Computed values

At the GW (G0W0@r2SCAN) level, potassium orthosilicate (space group C2/c) (start: r²SCAN) shows a theoretical band gap of 5.86 eV. At the VASP (PBEsol) level, Ga-doped Si (8×10¹⁵ cm⁻³) at +0.4% strain shows a binding energy of 41.7 meV, a rms radius of 2.59 nm and a freeze-out temperature of 104 K. At the r2SCAN+rVV10 level, sodium cadmium phosphate (space group Fdd2) shows a density of 3.02 g/cm³, an energy above competing phases of 342 meV/atom and a cohesive energy of 4.39 eV/atom. According to r2SCAN, PtBaGe (space group P213) has a theoretical band gap of 0.00 eV. At the band alignment in G0W0 (on r2SCAN's bands) level, the (0001) surface of PbBiTcO7 (space group P-3) shows an ionisation energy by G0W0 of 8.78 eV and an electron affinity by G0W0 at the most stable face of 5.22 eV. At the r2SCAN level, a (101)-oriented surface of RhCaGe (space group Pnma) shows a surface energy of 0.78 J/m². According to r2SCAN, Bi2InMnHf2 (space group P4/mmm) has a density of 10.28 g/cm³, a cohesive energy of 3.85 eV/atom and a states at Fermi level of 0.501 per eV per atom. According to RPBE, a (101)-oriented surface of NiDySi (space group Pnma) has an adsorption energy of O by RPBE of -1.63 eV.